First-principles data

At the r2SCAN level, Y3Mg2Au3Zn (Amm2, #38) shows a wavelength (dip in reflectance) of 720 nm and a reflectance (dip in reflectance) of 54 %.
At the r2SCAN+rVV10 level, Zr2BiSb (P63/mmc, #194) shows a resistivity times mean free path along worst axis of 49.4 ×10⁻¹⁶ Ω m².